DFT results

Compound & Space group & System & Theory & Remark & Result \\
\hline
magnesium monoxide (MgO) & Fm-3m & Al_Mg-Ti_Mg complex, charge +1, spin 1, about C2v symmetry, nucleus: Al with 6 O at 1.95 to 1.97 Å, part of the defect, 3.0 Å from the atom with the most spin & DD-PBE0 on HSE06 geometries & - & ²⁷Al C_Q 0.91 MHz; site spin magnetisation (Voronoi-cell integration) 0.004 electrons \\
gas-phase reaction CoCp2 + SiF(OSiH3)3 → CoCpF + Si(OSiH3)3(cyclo[CHCHCHCHCH]) & - & second reactant: a molecular model of a fluoride; surface modeled: silica & r2SCAN-D4//ωB97X-D3(BJ) & not checked against measurements; the saddle lies below the separated products; spin-contaminated & ΔH‡(298 K) relative to separated reactants on the doublet surface 155.4 kJ mol⁻¹ \\
ZrF4 (amorphous) & - & reaction Zr* + 4 F* + HBr(g) → Zr vacancy + ZrF3Br(g) + HF(g) at a top Zr atom (originally bonded to 6 F), 1.39 nm² surface cell & r2SCAN+rVV10 & this method missed its lab check on which materials etch; one site of one small amorphous model & energy of the overall reaction per atom removed 3.15 eV \\
V_O in a-In-Ta-O (In:Ta = 5:1) & - & site-averaged & DD-PBE0 & a learned potential made the glass; not checked against measurements; single trapped electrons weren't searched, and may be lower in hybrids; some of its traps are shallow in r2SCAN, and may ionise in a larger cell; at some sites another trap is over 1 eV lower & E_CBM - E(2+/0) -0.07 eV; energy separation E_C − E_T for the +2/0 transition, each charge state having made any downhill hop -0.10 eV \\
the gas-phase abstraction Si(CH3)4 + O → Si(CH2)(CH3)3 + OH & - & - & transition-state theory with Eckart tunneling on ωB97M-V//ωB97X-D3(BJ) & - & log10(k_∞/k_coll) at 100 °C -3.9; log10(k_∞/k_coll) at 200 °C -3.6; log10(k_∞/k_coll) at 300 °C -3.3; log10(k_∞/k_coll) at 400 °C -3.1 \\
SiMe4 adsorbed on bare monoclinic HfO2(001) & - & coverage 0.95 per nm², intact & r2SCAN+rVV10 & the surface is metastable, as it has a lower form & q_ads (Bader, net) 0.04 e; vacuum level shift ΔE_vac due to adsorption -0.63 eV \\
atomic O adsorbed on Ir(211) precovered with 1.6 (EtCp) per nm² & - & 1.82 nm² cell & r2SCAN+rVV10//rev-vdW-DF2 & the same calculation in rev-vdW-DF2 missed its lab check on clean surfaces; the clean surface's cell may differ in width & ΔE_ads relative to the clean surface (positive = weaker adsorption) -0.03 eV \\
the reaction Rh(CH2CHCH)(CO)2* → Rh(CO)2* + CH2CHCH* on Rh(100) & - & - & RPBE//rev-vdW-DF2 & this method puts whole depositions too far uphill & reaction energy relative to isolated adsorbed species, without coadsorbate interactions -0.32 eV \\
rhombohedral LaAlO3 & R-3c & Ca on La's site next to interstitial H, charge 0, atom: Al with 6 O at 1.82 to 2.05 Å, 2.0 Å from the defect & r2SCAN ΔSCF & such values missed their lab check, which had only other elements & ΔE_B(Al 2p) relative to the perfect crystal 0.22 eV; initial-state component of the aluminum 2p XPS chemical shift, referenced to the defect-free host 0.23 eV; final-state relaxation contribution to the Al 2p BE shift from the perfect-lattice value -0.01 eV \\
In-Ga-O in the amorphous phase (In:Ga at. ratio 1:2) & - & O atom (neighbours Ga at 1.87 Å (which has 5 O), Ga at 2.10 Å (5 O), In at 2.14 Å (6 O), In at 2.26 Å (5 O); 2.49 Å from the defect) at an O vacancy with one H 2.3 Å away (charge -1; as H on metal; the missing O was bonded to 1 In and 3 Ga; the metals nearest to the vacant site are Ga at 1.6 Å, Ga at 1.7 Å, Ga at 2.3 Å, In at 2.7 Å and Ga at 3.3 Å) & LAK ΔSCF on r2SCAN geometries & not checked against measurements; a learned potential made the glass; metals trap two of the electrons, and in HSE06 such forms are almost never as stable as charge +1; without the cell's charged background, about 0.2 eV higher per unit of positive charge & O 1s core-level binding energy shift relative to the O average in the defect-free film -0.99 eV \\
P21/c monoclinic phase of HfO2 with La dopants at 12.5% of cation sites and charge-neutralizing O vacancies at 3.12% of sites & - & lattice-matched to the polar phase's (001) plane under +2% biaxial strain, own minimum-energy orientation, cation disorder from a single Hf28La4O62 SQS & r2SCAN+rVV10 & - & effective coordination number of La 6.5; mean bond length at La sites 2.390 Å; effective coordination number of Hf 6.4; mean bond length at Hf sites 2.123 Å; effective coordination number of O 3.2; mean bond length at O sites 2.136 Å \\
the aqueous cleavage of the Si-O bond of Si(CH3)2-O in the ring Si(CH3)2O(SiH2O) (a cluster model of a low-k organosilicate) by water (helped by H3PO4) & - & 3 further explicit waters, etchant at 1 mol/L, associative path & ωB97M-V/C-PCM//B3LYP-D4 & this method missed its lab check & activation free energy at 25 °C (largest rise from the reactants or any earlier minimum) 56.2 kJ mol⁻¹; log10 of the per-bond transition state theory rate in s⁻¹ at 25 °C in 1 M etchant 2.9 \\
ordered Hf0.5Zr0.5O2 & Pc & point defect N_i, net magnetization 0 μB (q = -1), 1 μB (q = -2) & r2SCAN & one charge is never the lowest (negative U); from an extrapolated curve; such values missed their lab check & lattice relaxation energy in charge state -2, starting from the relaxed structure of charge state -1 2.93 eV; S_HR in charge state -2, from the geometry of charge state -1 66 \\
PtAl2 & Fm-3m & fluorite-type structure, under a constant hydrostatic tension of 2 GPa, in tension along [100], other stresses relaxed, stress and strain counted from the hydrostatic state & r2SCAN & - & deformation enthalpy at 1% elongation 0.5 meV atom⁻¹; deformation enthalpy at 2.5% elongation 3.1 meV atom⁻¹; deformation enthalpy at 5% elongation 11.8 meV atom⁻¹; deformation enthalpy at 7.5% elongation 25.6 meV atom⁻¹ \\
amorphous SiO2 with 4.1 OH per nm² & - & surface O atom (bonded to Si, and to Al of the adsorbate; 0.1 Å above the adsorbate-free surface's top heavy atom) beside the adsorbed product of the step O-H* + AlMe2(OiPr) → O-AlMe(OiPr)* + CH4, coverage 0.69 per nm² & r2SCAN+rVV10 & one small patch, and a learned potential made the glass; the surface is metastable, as it has a lower form; the product may have lower forms & interatomic distance between bonded O and Si atoms 1.57 Å; O–Al bond length to the adsorbate 1.73 Å \\
SiH3Cl* → SiH3* + Cl* on I-precovered, Si-terminated Mo3Si(110) (5.9 I/nm²) & - & surface cell area 1.35 nm² & RPBE//rev-vdW-DF2 & not checked against measurements; an adsorbed state may be short-lived & reaction energy relative to isolated adsorbed species, without coadsorbate interactions 1.97 eV \\